Calculated properties

- SrYAuTe2S (Cmcm): r2SCAN+rVV10 volumetric mass density 6.73 g/cc
- monoclinic C₁₃H₁₇BrClNO₂ (P2₁): HSE calculated bandgap 5.52 eV
- monoclinic intermetallic SrZnAl (C2/m): r²SCAN ρλ along the worst axis 29.5 ×10⁻¹⁶ Ω m²
- Ca2H3B5O11 (C2): r2SCAN shifted to the HSE06 gap direct absorption onset at α = 1 μm⁻¹ 7.75 eV, calculated blueshift of the absorption onset from the bandgap 0.38 eV, direct absorption onset at α = 10 μm⁻¹ 8.60 eV, direct optical absorption coefficient α at λ = 589 nm 0.00 per μm, maximum theoretical PV efficiency for a 0.5-micrometer-thick absorber (direct absorption only) 0.0 %
- tetragonal intermetallic Ba₄YZn₅ (P4/mmm): r²SCAN density of states at the Fermi energy 0.72 per eV per atom
- hexagonal rubidium lead antimonide (RbPbSb) (P6₃mc): r2SCAN+rVV10 effective hole mass parallel to the ab plane 0.44 m0, effective hole mass along the crystallographic c axis 0.27 m0
- Pb2InPuBr8 (P2/m): r2SCAN+rVV10 on-site magnetic moment m_Pu 4.81 μ_B
- monoclinic intermetallic TaPt₈Ga₂ (C2/m): r²SCAN E_f -0.55 eV per atom
- monoclinic thallium protactinium bromide (TlPaBr₆) (C2/m): r2SCAN+rVV10 calculated bandgap 2.19 eV
- monoclinic calcium protactinium neptunium oxide (Ca₂PaNpO₈) (P2/m): r²SCAN E_f -3.31 eV per atom
- trigonal La₃P₂S (P-3m1): r2SCAN+rVV10 volume 26.9 Å3/atom
- Rb2Cu3CrF12 (C2/m): r2SCAN+U E_f -2.41 eV per atom
- BaSrOTe (P4/nmm): r2SCAN+rVV10 n-type DOS effective mass 0.44 m0, effective conduction band density of states (300 K) 7.4e+18 cm⁻³, energy separation between the two lowest conduction bands 0.63 eV, hole effective mass 0.85 m0, density of states effective mass of holes 4.7 m0, effective valence band density of states (300 K) 2.6e+20 cm⁻³
- NaPb2InCl8 (P2/m): r2SCAN+rVV10 In-site V_zz -1.58 ×10²¹ V/m², η_Q(In) 0.42, magnitude of the In quadrupole coupling constant 29.6 MHz, In NQR frequency ν_NQR (highest line) 4.86 MHz
- cubic niobium manganese iron silicide (NbMnFeSi) (F-43m): r²SCAN volume 12.2 Å3/atom
- Co2PdTe3 (P21/m): r2SCAN+rVV10 average volume of cobalt atoms by Bader partitioning 12.4 Å³, average volume of palladium atoms by Bader partitioning 17.3 Å³, average volume of tellurium atoms by Bader partitioning 30.8 Å³
- Ta3Sb(PO4)6 (R3): r²SCAN per-atom electron population of the occupied Ta(5d) states 2.3, occupied Ta 5d band center relative to the valence band maximum -6.19 eV, per-atom electron population of the occupied Sb(5s) states 1.8, occupied Sb 5s band center relative to the valence band maximum -5.28 eV, per-atom electron population of the occupied Sb(5p) states 1.2, occupied Sb 5p band center relative to the valence band maximum -6.12 eV
- K4As3 (Cmcm): r2SCAN+rVV10 shifted to the HSE06 gap index of refraction for a-polarized light (589 nm) 1.45, refractive index n along [010] at λ = 589 nm 2.65, refractive index n_c at 589 nm 1.26
- orthorhombic intermetallic Yb₃Cu₆Sn₅ (Immm): r²SCAN lightness in the CIE L*a*b* color space 79, redness (a*) -1, CIE b* 4, chroma in the CIE L*a*b* colour space 4
- tetragonal protactinium indium antimonide (Pa₂InSb₃) (P-4m2), 121Sb Mössbauer resonance: r2SCAN+rVV10 average isomer shift relative to InSb 0.66 mm/s
- monoclinic francium lithium sulfide (FrLi₃S₂) (C2/m): r²SCAN E_f -1.40 eV per atom
- Pd6PtAg (Fm-3m): r²SCAN E_f -0.04 eV per atom
- monoclinic potassium sodium rhenium oxide (K₃Na₂ReO₆) (C2/m): r2SCAN shifted to the HSE06 gap direct absorption onset at α = 1 μm⁻¹ 3.96 eV, calculated blueshift of the absorption onset from the bandgap 0.29 eV, direct absorption onset at α = 10 μm⁻¹ 4.29 eV, direct optical absorption coefficient α at λ = 589 nm 0.00 per μm, maximum theoretical PV efficiency for a 0.5-micrometer-thick absorber (direct absorption only) 0.1 %
- orthorhombic intermetallic Ba₂NiIrIn₄ (Amm2): r²SCAN density of states at the Fermi energy 0.51 per eV per atom
- tetragonal cesium terbium telluride (CsTbTe₄) (P4/nbm): HSE (remark: 4f levels left out) calculated direct band gap 1.47 eV, calculated band gap with SOC 0.65 eV, calculated smallest direct gap including spin–orbit coupling (SOC) 1.41 eV
- rhombohedral lead bismuth telluride (Pb₃Bi₂Te₆) (R-3m): r2SCAN+rVV10 NN Bi–Te separation 3.07 Å, NN Pb–Te separation 3.22 Å
- PrNi2Sb2 (I4/mmm): r²SCAN magnitude of the Sb quadrupole coupling constant 275 MHz, Sb NQR frequency ν_NQR (highest line) 82.4 MHz
- monoclinic sodium lithium mercury selenide (NaLiHgSe₂) (C2/m): r2SCAN+rVV10 effective mass of electrons along the crystallographic b axis 0.11 m0, electron mass 3° off the [101] direction 0.14 m0, m_e* at 22° from c 0.44 m0
- orthorhombic intermetallic ErZn₃ (Pnma): r²SCAN ρλ along the worst axis 25.5 ×10⁻¹⁶ Ω m²
- VMnSi (P-62m): r²SCAN V-site V_zz 1.58 ×10²¹ V/m², η_Q(V) 0.78, magnitude of the V quadrupole coupling constant 1.99 MHz, V NQR frequency ν_NQR (highest line) 0.398 MHz, Mn-site V_zz 1.16 ×10²¹ V/m², η_Q(Mn) 0.74
- RbCrSnTe3 (P21/m): r2SCAN+rVV10 net magnetization 0.17 T
- orthorhombic intermetallic Ti₃Mn (Cmcm): r²SCAN mean Bader effective charge Q_B of Ti 0.48 e, mean Bader effective charge Q_B of Mn -1.44 e